First-principles data

| formula | symmetry | case | theory | remark | lowest optical-branch frequency at the BZ center (negative for an imaginary mode) [cm^-1] |
|---|---|---|---|---|---|
| SnSi₃ | Pm | - | SevenNet-l3i5 (machine-learned potential) | - | 61.88 |
| mercuric oxide | P6₃mc | - | PET-OMAD-S (machine-learned potential) | doubtful: it relaxed to a cell whose proportions differ from the given one's by over 8% | 44.80 |
| In₃PAs₂ | Imm2 | - | DFT (PBEsol) | - | 48.42 |
| B20 CoGe | P213 | at 2 GPa | PET-MAD-S 1.6 (machine-learned potential) | - | 141.9 |